## Cu2GeSe3 (copper germanium selenide) [Cmc21, #36], -1.5% biaxial strain parallel to (010), zero out-of-plane strain
GGA-PBEsol results
strain energy: 5.309 meV/atom
mean in-plane stress σ∥ (positive = tensile): -2.650 GPa

## C9H5N [P-1, #2], (001)-plane biaxial strain: -1.5%
PET-OMAD-S+D3(BJ) (machine-learned potential) results
strain energy: 0.347 meV/atom
mean in-plane stress σ∥ (positive = tensile): -0.314 GPa

## LaSc3As4Se4 [Pm], +1.5% biaxial strain in the (010) plane
GGA-PBEsol results
strain energy: 4.041 meV/atom
mean in-plane stress σ∥ (positive = tensile): 2.113 GPa

## Mn2Ga2Si [P-3m1, #164], -3% biaxial strain parallel to (0001), zero out-of-plane strain
LDA results
strain energy: 34.26 meV/atom
mean in-plane stress σ∥ (positive = tensile): -14.06 GPa

## Pb3CdSe4 [P4/mmm, #123], (100)-plane biaxial strain: +1%
GGA-PBEsol results
strain energy: 1.530 meV/atom
mean in-plane stress σ∥ (positive = tensile): 0.954 GPa

## Sb2AsS2 [C2/m, #12], (001)-plane biaxial strain: +2.25%
rVV10 results
strain energy: 5.067 meV/atom
mean in-plane stress σ∥ (positive = tensile): 1.346 GPa
near-Fermi-level density of states (DOS, window half-width ≈ 0.2 eV): 0.017 states/eV per atom

## GaBN2 [P-4m2, #115], +1% axial strain in the [110] direction
SCAN+rVV10 results
strain energy: 0.644 meV/atom
axial stress under uniaxial loading (tensile positive): 2.833 GPa

## monoclinic hafnium(IV) oxide [P21/c, #14], +3% shear deformation between [010] and [001]
GGA-PBEsol results
strain energy: 3.294 meV/atom
shearing stress: 3.101 GPa